{"formula": "TaCoGe", "sg": "P4222", "xc": "LDA", "DOS near E_F (about ±0.4 eV) [states/eV per atom]": 0.583}
{"formula": "Zr2TiCo2Si3", "sg": "Cmc21", "xc": "optPBE-vdW", "DOS near E_F (about ±0.4 eV) [states/eV per atom]": 0.797}
{"formula": "Si3C2Sn", "sg": "P3m1", "case": "at 4 GPa", "xc": "r2SCAN-L", "DOS near E_F (about ±0.4 eV) [states/eV per atom]": 0.113}
{"formula": "ordered Si1.5Ge0.5C", "sg": "Cm", "case": "(001) plane strained biaxially by +1.5%", "xc": "PBEsol", "DOS near E_F (about ±0.4 eV) [states/eV per atom]": 0.137, "strain energy E_s [meV atom⁻¹]": 4.507, "average in-plane stress (tensile positive) [GPa]": 3.814}
{"formula": "ScCu2O4", "sg": "I41/a", "xc": "PBEsol", "DOS near E_F (about ±0.4 eV) [states/eV per atom]": 0.413, "spin polarization near the Fermi level [%]": 27.67, "arithmetic mean of the Voigt and Reuss shear moduli [GPa]": 58.62, "Hill-averaged Young's modulus [GPa]": 159.1, "c11 [GPa]": 268.0, "c12 [GPa]": 135.1}
{"formula": "NbPtAg3Pd", "sg": "P1", "xc": "LDA", "DOS near E_F (about ±0.4 eV) [states/eV per atom]": 0.618}
{"formula": "Pt3ZrTeSe7", "sg": "P3m1", "case": "external pressure of 1 GPa", "xc": "r2SCAN+D3(BJ)", "DOS near E_F (about ±0.4 eV) [states/eV per atom]": 0.261}
{"formula": "NbInF3", "sg": "Pm-3m", "xc": "TASK", "remark": "doubtful: a missing or small moment may come from starting with too little spin, or none", "DOS near E_F (about ±0.4 eV) [states/eV per atom]": 1.118}
{"formula": "ordered Nb3As0.75P0.25", "sg": "Fm-3", "case": "keeping the V12As3P lattice", "xc": "PBEsol", "remark": "doubtful: the average over energy may be far from the value at the Fermi level itself, and can even change the other way", "DOS near E_F (about ±0.4 eV) [states/eV per atom]": 0.519}
{"formula": "Sc4NiPt3Cu4Sn4", "sg": "P-43m", "case": "+3% biaxial (001) strain at constant perpendicular cell length", "xc": "mBEEF", "DOS near E_F (about ±0.4 eV) [states/eV per atom]": 0.363}
{"formula": "La4SbS7", "sg": "P-4m2", "xc": "r2SCAN+SOC", "DOS near E_F (about ±0.4 eV) [states/eV per atom]": 0.202}
{"formula": "Y3ZnGa2", "sg": "I4/mmm", "case": "+3% biaxial (001) strain at constant perpendicular cell length", "xc": "r2SCAN", "DOS near E_F (about ±0.4 eV) [states/eV per atom]": 0.547, "strain energy E_s [meV atom⁻¹]": 17.51, "average in-plane stress (tensile positive) [GPa]": 4.104}
{"formula": "HfZr2Pt4Ge4", "sg": "Immm", "case": "at 2 GPa", "xc": "HSE06", "remark": "doubtful: the average over energy may be far from the value at the Fermi level itself, and can even change the other way", "DOS near E_F (about ±0.4 eV) [states/eV per atom]": 0.218}
{"formula": "La2Co2ZnCd", "sg": "P-3m1", "xc": "r2SCAN", "remark": "doubtful: a missing or small moment may come from starting with too little spin, or none", "DOS near E_F (about ±0.4 eV) [states/eV per atom]": 0.959}
{"formula": "Rh4Ni3PtGe4", "sg": "P-43m", "case": "external pressure of 12 GPa", "xc": "OFR2", "DOS near E_F (about ±0.4 eV) [states/eV per atom]": 0.425}
{"formula": "Ga13P2", "sg": "R-3m", "xc": "PBEsol", "DOS near E_F (about ±0.4 eV) [states/eV per atom]": 0.388}
{"formula": "Hf5TiC2N4", "sg": "C2/m", "xc": "r2SCAN", "DOS near E_F (about ±0.4 eV) [states/eV per atom]": 0.272}
{"formula": "Mn3Pt5", "sg": "P2/m", "case": "-1% biaxial strain in the (001) plane", "xc": "HSE06", "DOS near E_F (about ±0.4 eV) [states/eV per atom]": 0.359, "largest local spin magnetic moment μ_spin [Bohr magnetons]": 4.277}
{"formula": "Cr2Pd3Pt3", "sg": "Fmmm", "case": "moments aligned ferromagnetically", "xc": "PBEsol", "DOS near E_F (about ±0.4 eV) [states/eV per atom]": 1.141, "spin polarization near the Fermi level [%]": 56.48, "largest local spin magnetic moment μ_spin [Bohr magnetons]": 2.684}
{"formula": "Ti3Cu2AgS8", "sg": "R-3m", "xc": "r2SCAN+SOC", "DOS near E_F (about ±0.4 eV) [states/eV per atom]": 0.370}
{"formula": "MgCr5Te8", "sg": "F-43m", "xc": "WC", "DOS near E_F (about ±0.4 eV) [states/eV per atom]": 0.269, "spin polarization near the Fermi level [%]": 89.07, "largest local spin magnetic moment μ_spin [Bohr magnetons]": 4.015}
{"formula": "Y3Cu2Pd2Ga4", "sg": "Cm", "case": "+4.5% biaxial (001) strain at constant perpendicular cell length", "xc": "r2SCAN", "DOS near E_F (about ±0.4 eV) [states/eV per atom]": 0.581, "strain energy E_s [meV atom⁻¹]": 43.51, "average in-plane stress (tensile positive) [GPa]": 7.629}
{"formula": "Mg5FeNi2O8", "sg": "P4/mmm", "xc": "PBEsol", "remark": "not the ground state", "DOS near E_F (about ±0.4 eV) [states/eV per atom]": 0.378, "spin polarization near the Fermi level [%]": -59.80, "arithmetic mean of the Voigt and Reuss shear moduli [GPa]": 94.31, "Hill-averaged Young's modulus [GPa]": 235.0, "c11 [GPa]": 254.3, "c12 [GPa]": 97.75}
{"formula": "PuB12", "sg": "Fm-3m", "case": "+1% uniaxial strain along [001]", "xc": "HSE06", "DOS near E_F (about ±0.4 eV) [states/eV per atom]": 0.103, "spin polarization near the Fermi level [%]": 14.58, "largest local spin magnetic moment μ_spin [Bohr magnetons]": 4.302}
{"formula": "ReWCr10", "sg": "P-1", "case": "(001) plane strained biaxially by +1%", "xc": "r2SCAN", "DOS near E_F (about ±0.4 eV) [states/eV per atom]": 0.768, "strain energy E_s [meV atom⁻¹]": 3.909, "average in-plane stress (tensile positive) [GPa]": 5.069}
{"formula": "LiTaO2", "sg": "P3m1", "case": "P3m1 site ordering, fraction of unlike pairs = 38%", "xc": "AM05", "DOS near E_F (about ±0.4 eV) [states/eV per atom]": 0.264}
{"formula": "TaSnTeS2Se", "sg": "Cm", "xc": "HSE06", "DOS near E_F (about ±0.4 eV) [states/eV per atom]": 0.264}
{"formula": "RuS4", "sg": "C2/c", "xc": "r2SCAN+D3(BJ)", "DOS near E_F (about ±0.4 eV) [states/eV per atom]": 0.585}
{"formula": "Hf2TiSnTe6S2", "sg": "P2/m", "xc": "LDA", "DOS near E_F (about ±0.4 eV) [states/eV per atom]": 0.390}
{"formula": "Zr4TiTaN6", "sg": "Amm2", "case": "+1% biaxial strain in the (100) plane", "xc": "r2SCAN", "DOS near E_F (about ±0.4 eV) [states/eV per atom]": 0.322, "strain energy E_s [meV atom⁻¹]": 3.981, "average in-plane stress (tensile positive) [GPa]": 5.803}
{"formula": "Ag2CuNTe4", "sg": "P-421m", "xc": "OFR2", "DOS near E_F (about ±0.4 eV) [states/eV per atom]": 0.528}
{"formula": "Pt2Pd8MgInGe2", "sg": "I4/mmm", "xc": "BLYP", "DOS near E_F (about ±0.4 eV) [states/eV per atom]": 0.556}